First-principles data

| formula | space group | system | theory | remark | result |
|---|---|---|---|---|---|
| Si | - | (Hᵢ–Zn(Si)) defect complex, charge 0, C1 but nearly Cs symmetry, atom: the defect's H, with 1 Si and 1 Zn as neighbours | r²SCAN | a nearby empty level may soften the modes too much | single-atom (Einstein) wavenumber (stiffest axis, with all other atoms held) 2262 cm-1; single-atom (Einstein) wavenumber (middle axis, with all other atoms held) 471 cm-1; single-atom (Einstein) wavenumber (softest axis, with all other atoms held) 335 cm-1 |
| sapphire (Al₂O₃) | - | (Hᵢ–Mg(Al)) defect complex, charge +2, C1 symmetry, atom: the defect's H, with 1 O as neighbours | r²SCAN | - | single-atom (Einstein) wavenumber (stiffest axis, with all other atoms held) 3036 cm-1; single-atom (Einstein) wavenumber (middle axis, with all other atoms held) 1237 cm-1; single-atom (Einstein) wavenumber (softest axis, with all other atoms held) 1018 cm-1 |
| α-quartz SiO2 | P3221 | Be on Si's site, charge -2, C2 symmetry, atom: the defect's Be, with 4 O as neighbours | HSE06 at r2SCAN's lattice | - | single-atom (Einstein) wavenumber (stiffest axis, with all other atoms held) 713 cm-1 |
| baddeleyite (ZrO₂) | - | (Hᵢ–C(O)) defect complex, charge +1, at a 3-fold site of O, C1 symmetry, atom: the defect's C, with 1 H, 1 O and 3 Zr as neighbours | r²SCAN | - | single-atom (Einstein) wavenumber (stiffest axis, with all other atoms held) 968 cm-1; single-atom (Einstein) wavenumber (middle axis, with all other atoms held) 750 cm-1; single-atom (Einstein) wavenumber (softest axis, with all other atoms held) 492 cm-1 |
| 4H-SiC | - | (N(C)–B(Si)) defect complex, 4H polytype, charge 0, C3v symmetry, atom: the defect's B, with 3 C as neighbours | PBEsol at r2SCAN's lattice | - | single-atom (Einstein) wavenumber (stiffest axis, with all other atoms held) 736 cm-1 |
| beta-Si3N4 | P63/m | P on Si's site next to a vacancy of Si, charge -3, Cs symmetry, atom: the defect's P, with 4 N as neighbours | r²SCAN | further local modes may be missing | single-atom (Einstein) wavenumber (stiffest axis, with all other atoms held) 827 cm-1; single-atom (Einstein) wavenumber (middle axis, with all other atoms held) 551 cm-1; single-atom (Einstein) wavenumber (softest axis, with all other atoms held) 477 cm-1 |
| monoclinic HfO₂ | - | (Si(Hf)–F(O)) defect complex, charge +1, at a 3-fold site of O, C1 symmetry, atom: the defect's Si, with 5 O as neighbours | HSE06 at r2SCAN's lattice | - | single-atom (Einstein) wavenumber (stiffest axis, with all other atoms held) 550 cm-1 |